Crystal	Symmetry	Functional	Result
AlCrSnO<sub>6</sub> (aluminum chromium tin oxide)	P4<sub>2</sub>nm	r2SCAN+U	u<sub>rms</sub>,∥c(O, 298 K) 0.062 Å; u<sub>rms</sub> of O perpendicular to c at 298 K 0.071 Å
Ba<sub>3</sub>Mg<sub>2</sub>Sb<sub>4</sub> (barium magnesium antimonide)	C2/m	r2SCAN+rVV10	root-mean-square displacement of antimony atoms along a at 298 K 0.106 Å; b-axis RMS displacement of Sb at 298 K 0.113 Å; u<sub>rms</sub>,∥c(Sb, 298 K) 0.107 Å